{"formula": "monoclinic HfO2", "case": "aluminum on the hafnium site complexed with tungsten on the hafnium site, charge -1, spin 1, about C1 symmetry, nucleus: O with 1 W at 2.14 Å and 3 Hf at 2.15 to 2.26 Å, 2.14 Å from the atom with the most spin", "xc": "hybrid DFT (HSE06)", "isotropic ¹⁷O hyperfine coupling a [MHz]": 0.65, "axial ¹⁷O hyperfine coupling b (A∥ = a + 2b) [MHz]": 2.30, "quadrupole coupling eQVzz/h of ¹⁷O [MHz]": -1.95, "field-gradient asymmetry η": 0.17, "net spin on the atom (in its Voronoi cell) [electrons]": 0.066, "net p spin on the atom (in its PAW sphere) [electrons]": 0.017}